Computed values

Within PBEsol ΔSCF on r2SCAN+rVV10 geometries, a Cl atom (bonded to Ga; one of 3 alike) of intact adsorbed GaCl3 on α-cristobalite SiO$_{2}$(101) slab terminated by 2.4 Me3SiO and 2.4 OH groups per nm² of surface (0.61 nm⁻² coverage) (remark: its lab check passed, but had no case like this; one of several forms of this termination) is found to have a Cl 2p3/2 binding energy (referenced to the vacuum level of the adsorbate-free surface, calibrated to one measured line) of 204.22 eV. The band of the antisymmetric Ru-O stretch of O bonded to C and three Ru (mixed with the skeletal bend at Ru bonded to O and 9 Ru; 2 modes per cell) at the reacting site before the step OMe* → O* + CH3* (earlier: OMe is adsorbed alone) on adsorbate-free Ru(0001) (cell area 1.0 nm²) was studied in r2SCAN+rVV10 (remark: such values missed their lab check in r2SCAN+rVV10), where its intensity-weighted centroid of the harmonic frequencies equals 333 cm-1 and its harmonic wavenumber after deuteration (H → D) equals 320 cm-1. the reaction Ti(CH3)2Cp2* → Ti(CH3)Cp2* + CH3* on Si-terminated C54-TiSi2(111) precovered with 17.6 Ti per nm² (1.82 nm² cell) was studied in rev-vdW-DF2 (remark: this method missed its lab check on clean surfaces' barriers; the program warned about an electronic state; a lower path, on which other bonds change too, may exist; only an estimate, as no saddle converged), where its transition-state level on the energy profile, with the gas-phase reactant as zero equals -2.38 eV. Within HSE06, the hafnium–zinc complex (Hf$_{Al}$–Zn$_{Al}$) in wurtzite AlN in P6$_{3}$mc (charge +1, spin 1/2, about Cs symmetry, nucleus: N with 4 Al at 1.89 to 1.90 Å, 2.92 Å from the atom with the most spin) is found to have a ¹⁴N principal hyperfine coupling constant (smallest in magnitude) of -0.08 MHz, a principal component of A(¹⁴N) with the second-largest magnitude of -0.12 MHz, an A(¹⁴N) principal value (largest in magnitude) of 8.13 MHz and a core-polarization contribution to the ¹⁴N isotropic hyperfine coupling constant of -2.63 MHz. gas-phase ligand exchange between WF$_{6}$ and In(CH$_{3}$)$_{3}$ to form W(CH$_{3}$)F$_{5}$ and In(CH$_{3}$)$_{2}$F was studied in ωB97X-D3(BJ), where its distance between the newly bonded W and C atoms in the first product equals 2.11 Å, its MBO of the newly formed W–C bond in product 1 equals 1.09, its charge on W in the first product from Hirshfeld population analysis equals 0.93 e, its length of the new indium–fluorine bond in the second reaction product equals 1.98 Å, its Mayer bond order of the new In-F bond in the second product equals 0.78 and its Hirshfeld charge on In in the second product equals 0.68 e. the product complex for the gas-phase ligand-exchange reaction Al(CH$_{3}$)$_{2}$Cl + SiF$_{4}$ → Al(CH$_{3}$)ClF + SiF$_{3}$CH$_{3}$ (total electron spin 0) was studied in ωB97X-D3(BJ), where its d(Si–C) for the bond formed by the reaction equals 1.82 Å and its Mayer bond order of the Si–C bond formed in the reaction equals 1.21. An O atom (bonded to 2 In, 1 Ga and 1 Zn; 3.21 Å from the defect) at interstitial H (charge -1; as H on metal; nearest metals In at 1.9 Å, Ga at 1.9 Å, Zn at 2.6 Å, Ga at 2.8 Å and Zn at 3.1 Å) in a-In–Ga–Zn–O with cation ratio In:Ga:Zn = 1:4:1 was studied in r2SCAN (remark: such values missed their lab check; a learned potential made the glass; usually not the lowest form at this charge; includes a lasting rearrangement of the glass), where its electric quadrupole coupling constant C_Q of the O-17 nucleus equals -2.43 MHz and its quadrupole asymmetry parameter η equals 0.48. The chlorine–titanium complex (Cl$_{C}$–Ti$_{Si}$) in 4H-SiC (4H polytype, +3 charge state, at the C site with 4 Si neighbors at 1.89 Å and the Si site with 4 C neighbors at 1.88–1.89 Å) was studied in r2SCAN (remark: such values missed their lab check), where its mean initial-state C 1s binding energy shift of 3 atoms at 2.3 Å from the defect centre, relative to the pristine crystal equals 0.83 eV, its mean initial-state Si 2p binding energy shift of 3 atoms at 3.0 Å from the defect centre, relative to the pristine crystal equals 1.97 eV, its average initial-state C 1s core-level shift (CLS, binding-energy scale) from pristine bulk for 5 atoms in the shell 3.4 Å from the defect center, lower in value of the shell's 2 environments equals 1.31 eV, its initial-state C 1s core-level shift (CLS, binding-energy scale) from pristine bulk for one atom in the shell 3.4 Å from the defect center, higher in value of the shell's 2 site classes equals 2.17 eV, its mean initial-state Si 2p binding energy shift of 3 atoms at 3.6 Å from the defect centre, relative to the pristine crystal equals 1.14 eV and its mean initial-state C 1s binding energy shift of 3 atoms at 4.4 Å from the defect centre, relative to the pristine crystal equals 1.33 eV. Within transition-state theory on HSE06-D3(BJ)//r2SCAN+rVV10, the etch step (*Ge)2(*GeH)GeF + HF(g) → (*Ge)2GeF2 + *GeH2 (HF breaking the Ge-Ge dimer bond) on Ge(100)(2×1) with two H atoms per dimer (one on each Ge) (1.28 nm² surface cell) (remark: r2SCAN+rVV10 missed its lab check on barriers) is found to have a log base 10 of the per-second reaction rate constant of the adsorbed species at 25 °C of -12.5, a log base 10 of the per-second reaction rate constant of the adsorbed species at 250 °C of -1.6 and a log base 10 of the per-second reaction rate constant of the adsorbed species at 600 °C of 4.2. The reaction Si-O + HCl → Si-Cl + H-O of one molecule with one Si-O bond in borophosphosilicate glass with three B and two P to 14 Si (modelled as Si28B6P4O75) (at one 1.61 Å bond picked as typical, with the attacked Si bonded to 4 O, and the leaving O to 2 Si at an angle of 147° to the bond) was studied in r2SCAN+rVV10 (remark: this method missed its lab check on reaction energies; the glass is a bond-switching model), where its free energy change of the reaction at 25 °C with every gaseous species at 1 bar equals 1.75 eV, its free energy change of the reaction at 400 °C with every gaseous species at 1 bar equals 2.33 eV and its free energy change of the reaction at 900 °C with every gaseous species at 1 bar equals 3.06 eV. Within DD-r2SCAN, the lanthanum–vacancy complex (La$_{Hf}$–V$_{O}$) in ferroelectric orthorhombic HfO$_{2}$ (ground-state configuration in each charge state) (remark: not checked against measurements) is found to have a charge-state -1 relaxation volume, Fermi level pinned to the valence band edge of 10.0 Å³, a V$_{rel}$ (q = -1, E$_{F}$ = CBM) of 8.2 Å³, a rate of change of the formation energy with equibiaxial tensile strain in (001), charge -1, Fermi level at the top of the valence band of -200 meV/% and a linear coefficient of E$_{f}$(ε) for uniaxial stress in the [100] direction, ε > 0 in tension, charge state -1, ε$_{F}$ at the VBM of -37 meV/%. Within LAK with a full core hole on r2SCAN geometries, an O atom (neighbours Zn at 1.96 Å (which has 4 O), Zn at 1.98 Å (4 O), In at 2.14 Å (5 O), In at 2.46 Å (5 O); 3.73 Å from the defect) at an O vacancy (charge +2; the missing O was bonded to 5 Zn; nearest metals Zn at 2.0 Å, Zn at 2.1 Å, Zn at 2.1 Å, Zn at 2.5 Å and Zn at 2.5 Å) in amorphous In-Zn oxide (In:Zn = 1:2) (remark: such values missed their lab check; a learned potential made the glass; includes a lasting rearrangement of the glass) is found to have an O K-edge XAS onset shift vs. the same atom in the defect-free structure of -0.07 eV and a ΔE$_{centroid}$ (O K-edge XAS, relative to the same atom without the defect) of -0.24 eV. polar orthorhombic (Pca21) Hf0.5Zr0.5O2 with Ce on 12.5% of the cation sites ((111) film at +2% biaxial strain, one quasi-random Hf14Zr14Ce4O64 cell) was studied in r2SCAN+rVV10, where its average Bader charge per Ce atom equals 2.42 e and its average Bader charge per Hf atom equals 2.73 e. Within DD-PBE0 on HSE06 geometries, Ca on Ga's site next to Zn on Ga's site in wurtzite GaN in P63mc (charge -1, spin 1/2, about Cs symmetry, nucleus: Ga with 4 N at 1.94 to 1.95 Å, 3.35 Å from the atom with the most spin) is found to have a C$_{Q}$(⁶⁹Ga) of 3.94 MHz and a spin-up minus spin-down electron count in the atom's Voronoi cell of -0.002 electrons. Within transition-state theory on RPBE with PBEsol's prefactor, a single Cu adatom at a close-packed step of V(110) (remark: the same calculation in r2SCAN+rVV10 missed its lab check on barriers) is found to have a periphery-diffusion hopping rate per path along the foot of the step at 25 °C of 4.4e+08 s⁻¹, a periphery-diffusion hopping rate per path along the foot of the step at 100 °C of 2.5e+09 s⁻¹, a periphery-diffusion hopping rate per path along the foot of the step at 250 °C of 1.8e+10 s⁻¹ and a periphery-diffusion hopping rate per path along the foot of the step at 400 °C of 5.4e+10 s⁻¹. Within harmonic transition-state theory on r2SCAN+rVV10//rev-vdW-DF2, RuCl4* → RuCl3* + Cl* on Al-terminated RuAl(100) with 14.9 Al/nm² preadsorbed (A = 1.07 nm²) (remark: the same calculation in rev-vdW-DF2 missed its lab check on clean surfaces' barriers; the saddle has no imaginary mode on a rigid slab; the layer is metastable; the saddle is mainly another motion than the bond's breaking; may be too fast, as any rise to the separated fragments isn't counted; may be bound too weakly, as this method favours another spin) is found to have a log10 of the reaction probability per incident gas molecule at 300 °C of 0.0. Within HSE06-D3(BJ)//r2SCAN+rVV10 with a ωB97M-V cluster correction, the etch step (*Si)(*SiH)2SiH + I(g) → (*Si)(*SiH)2Si• + HI(g) (I• taking H) on H/Si(110) at a coverage of one H on every top-layer Si atom (1.25 nm² surface cell) (remark: not checked against measurements; without the halogen atom's spin-orbit coupling) is found to have an adsorption energy ΔE$_{ads}$ of the unreacted species (more negative = more strongly bound) of -0.30 eV and a reaction energy ΔE$_{r}$ (free reactants → free products) of 0.25 eV. Within HSE06 at r2SCAN's lattice, B on Ga's site next to interstitial H in zinc-blende GaAs in F-43m (charge +1, Cs symmetry, local vibrational mode: the 3rd highest of 6) (remark: the structure may be metastable in r2SCAN) is found to have a vibrational wavenumber in the harmonic approximation using a cell with 64 sites and a single k point of 539 cm-1. Ni substituting for Rh at the Σ3 (112)[1-10] symmetric tilt grain boundary in CsCl-type RhAl (most stable site, one solute atom per 0.87 nm²) was studied in r2SCAN, where its r$_{min}$(Ni–Al) measured from the solute equals 2.45 Å, its r$_{min}$(Ni–Rh) measured from the solute equals 2.71 Å, its Bader charge of the nickel solute equals -1.16 e and its Ni solute Voronoi volume equals 13.3 Å³. P on Si's site next to a vacancy of Ge in zinc-blende SiGe in F-43m (an ordered alloy, net spin 1 μB at charge 0 and 0 μB at charge -1) was studied in HISS (remark: the same atoms are lower as another defect; such values missed their lab check), where its reorganization energy in charge state 0, from the optimized geometry of charge state -1 equals 0.39 eV, its S (q = 0, from the q = -1 geometry) equals 26, its ħΩ (charge 0, 0/-1 configuration coordinate) equals 15 meV, its reorganization energy in charge state -1, from the optimized geometry of charge state 0 equals 0.39 eV, its S (q = -1, from the q = 0 geometry) equals 24 and its ħΩ (charge -1, 0/-1 configuration coordinate) equals 17 meV. A potassium substitutional on indium in monoclinic InAl$_{7}$N$_{8}$ in Cm (chemically ordered alloy) was studied in HSE06, where its distance between K and its nearest neighbor N in the 0 charge state equals 2.28 Å and its off-centre displacement of the K atom at charge 0 equals 0.21 Å. Within HSE06 on r2SCAN geometries, a Ga atom (bonded to 5 O at 1.83 to 2.18 Å) in amorphous gallium-zinc oxide (2:1 Ga:Zn) (defect-free, melt-quenched sample 5) (remark: such values missed their lab check; a learned potential made the glass; the sign means little, as η is near 1) is found to have a ⁷¹Ga quadrupolar coupling constant C_Q of 19.2 MHz. A C atom (in CH3Ga; bonded to 3 H and Ga) of the adsorbed product of the step O-H* + O-GaMe2* → (O)2GaMe* + CH4 (earlier: GaMe3 binds at O-H and loses Me as CH4) on rutile SnO$_{2}$(110) bearing terminal and bridging OH at 4.7 and 4.7 nm⁻² respectively (0.78 nm⁻² coverage) was studied in r2SCAN ΔSCF on r2SCAN+rVV10 geometries (remark: not checked against measurements; the product may have lower forms), where its C 1s core-level shift relative to C bonded to 3 H and Ga in gas-phase GaMe3 equals -0.51 eV, its carbon 1s initial-state core-level shift relative to C bonded to 3 H and Ga in gaseous GaMe3 equals 0.61 eV and its relaxation part of the C 1s core-level binding-energy shift relative to C with 3 H and Ga neighbors in isolated gas-phase GaMe3 equals -1.12 eV. Within r2SCAN on r2SCAN+rVV10 geometries, a vacuum-separated ZrO$_{2}$ (111) slab containing 6 cation layers and constructed from the monoclinic structure (space group P21/c) (clean surfaces, 1 Sr substituting for Zr and 1 O vacancy per 49 Å² cell, dopants in the surface cation layer) (remark: not checked against measurements) is found to have a dopant formation energy with rock-salt SrO as source and monoclinic ZrO$_{2}$ as sink of -0.649 eV per Sr and a doping-induced change in the vacuum level difference (dopant-side surface minus opposite surface) of -0.35 eV. the Rh(111) surface step HCOOH(a) → COOH(a) + H(a) (1.9 MeCp/nm² preadsorbed) (surface cell area 1.57 nm²) was studied in rev-vdW-DF2 (remark: this method missed its lab check on clean surfaces' barriers; any barrier to entering the layer is left out), where its transition-state level on the energy profile, with the gas-phase reactant as zero equals -0.25 eV. The etch reaction ScF3(s) + 2 NH3(g) → ScF(NH2)2(g) + 2 HF(g) of ScF$_{3}$ bulk in Pm-3m was studied in RPBE//r2SCAN+rVV10 (remark: only r2SCAN+rVV10 has a lab check's verdict), where its overall energy of reaction per atom etched equals 5.12 eV. Within r2SCAN, the 9 non-hydroxyl O atoms (those within 4 Å of the defect) at interstitial H (charge +1; as a hydroxyl; nearest metals Ga at 2.4 Å, Zn at 2.6 Å, Zn at 2.9 Å, Ga at 3.2 Å and Zn at 3.2 Å) in amorphous gallium-zinc oxide (1:1 Ga:Zn) (remark: not checked against measurements; a learned potential made the glass; includes a lasting rearrangement of the glass; without the cell's charged background, about 0.2 eV higher per unit of positive charge) is found to have a mean O 1s ΔBE (initial state, same atoms, defective minus defect-free) of -0.18 eV. A nitrogen substitutional on oxygen in HfZrO$_{4}$ in Pc (2Hf+1Zr-coordinated O site (mean 2.11 Å), net spin polarization 0 μB in the +1 charge state and 1 μB in the 0 charge state) was studied in HSE06 (remark: one charge is never the lowest (negative U)), where its ΔQ (+1/0) equals 6.13 amu^½ Å and its largest atomic displacement between the +1 and 0 charge states equals 0.84 Å. Within HSE06 ΔSCF on r2SCAN+rVV10 geometries, a surface Al atom (bonded to 3 O, and to C of the adsorbate; 0.4 Å above the adsorbate-free surface's top heavy atom) beside intact adsorbed AlMeCl2 on pristine α-Al$_{2}$O$_{3}$(0001) (0.73 nm⁻² coverage) (remark: its lab check passed, but had no case like this; its calibration, in a metal, may not carry over) is found to have an Al 2p3/2 binding energy (referenced to the vacuum level of the adsorbate-free surface, calibrated to one measured line) of 78.99 eV. wurtzite CdSe (P6₃mc) in which I replaces 6.25% of the Se atoms, a dopant density of 1.1×10²¹ cm⁻³ (ordered doping with neutral centers, lattice parameters constrained to undoped r2SCAN+rVV10 values, excluding spin-orbit coupling) was studied in TASK on r2SCAN geometries (remark: the same calculation in HSE06 missed its lab check), where its band-filling shift of the absorption edge for as many electrons in the rigid bands of the dopant-free host equals 1.403 eV, its rigid-band electron optical effective mass of the undoped host at equal carrier density equals 0.474 m₀ and its unscreened ħω_p (undoped host, rigid bands, same electron concentration) equals 1.79 eV. Within LAK on r2SCAN geometries, an O atom (neighbours Zn at 1.92 Å (which has 4 O), In at 2.05 Å (5 O), In at 2.13 Å (6 O); 3.24 Å from the defect) at an O vacancy holding one H (charge 0; as H on metal; the missing O was bonded to 1 In, 1 Ga and 2 Zn; nearest metals Ga at 2.0 Å, In at 2.1 Å, Zn at 2.1 Å, Ga at 2.9 Å and Zn at 3.3 Å) in non-crystalline InGaZnO$_{4}$ formed by cooling at 3 kelvin per picosecond (remark: not checked against measurements; a learned potential made the glass; this form is never the stable one in HSE06) is found to have a ¹⁷O a$_{iso}$ of -39.2 MHz, a ¹⁷O HFC tensor principal value of least magnitude of -24.1 MHz, a principal value of A(¹⁷O) with the second-largest magnitude of -24.6 MHz and a ¹⁷O hyperfine tensor eigenvalue of greatest magnitude of -68.9 MHz. SrTiO$_{3}$(001) (tetragonal, SrO-terminated), bare before adsorption of 9.9 HBr per nm² (1.21 nm² surface cell) was studied in RPBE//r2SCAN+rVV10 (remark: a lower structure may exist; a rebuilt layer, which a real surface needn't reach), where its vacuum-level shift ΔE$_{vac}$ from the unmodified surface, with the slab-interior potential as reference equals 4.38 eV.